Simulation summary

zinc-blende GaP [F-43m], Ir on Ga's site, net spin 3 μB at charge -1 and 2 μB at charge -2 / r²SCAN (remark: the spin is unsure) / mass-weighted displacement ΔQ between charge states -1 and -2: 2.52 amu^½ Å / peak atomic displacement for the -1/-2 charge-state pair: 0.13 Å
O interstitial (O_i) near the interface, m-HfO2(001) on a-SiO2, 5.1 Å into the monoclinic HfO2 from interface 2, bonded to 3 Hf + 1 O at charge +2, bonded to 3 Hf at charge -2 / HSE (remark: one site in one model; a metastable level; the defect moves or rebonds away from this site; this method missed its lab check; includes rebonding) / mass-weighted displacement ΔQ between charge states 0 and -1: 6.2 amu^½ Å
baddeleyite-type hafnium oxide, complex formed by Ba incorporated on the Hf sublattice and Ta incorporated on the Hf sublattice, net spin moment: 1 μB for charge +2, 0 μB for charge +1 / HSE / mass-weighted displacement ΔQ between charge states +2 and +1: 3.54 amu^½ Å / peak atomic displacement for the +2/+1 charge-state pair: 0.21 Å
monoclinic gallium oxide, O interstitial, total magnetization (μB): 1 for q = -1, 0 for q = -2, metastable minimum for q = -2 / DD-r2SCAN (remark: one charge is never the lowest (negative U)) / mass-weighted displacement ΔQ between charge states -1 and -2: 6.59 amu^½ Å / peak atomic displacement for the -1/-2 charge-state pair: 0.83 Å
4H-silicon carbide [No. 186], complex formed by a C-on-Si antisite and Mg incorporated on the Si sublattice, hexagonal and quasi-cubic Si sites, net spin 2 μB at charge 0 and 1 μB at charge -1, metastable configuration at charge -1 / DD-r2SCAN (remark: the spin is unsure) / mass-weighted displacement ΔQ between charge states 0 and -1: 0.79 amu^½ Å / peak atomic displacement for the 0/-1 charge-state pair: 0.07 Å
BN [F-43m], Cu on B's site, net spin 1 μB at charge -1 and 0 μB at charge -2 / HISS / mass-weighted displacement ΔQ between charge states -1 and -2: 0.45 amu^½ Å / peak atomic displacement for the -1/-2 charge-state pair: 0.06 Å
corundum (alumina), Al interstitial, net spin moment: 0 μB for charge +3, 1 μB for charge +2 / r²SCAN (remark: one charge is never the lowest (negative U)) / mass-weighted displacement ΔQ between charge states +3 and +2: 2.75 amu^½ Å / peak atomic displacement for the +3/+2 charge-state pair: 0.29 Å
diamond-cubic germanium, complex formed by As at a substitutional site and P at a substitutional site, total magnetization (μB): 1 for q = +1, 0 for q = 0, metastable minimum for q = 0 / DD-r2SCAN (remark: the pair isn't bound at some charges) / mass-weighted displacement ΔQ between charge states +1 and 0: 2.33 amu^½ Å / peak atomic displacement for the +1/0 charge-state pair: 0.24 Å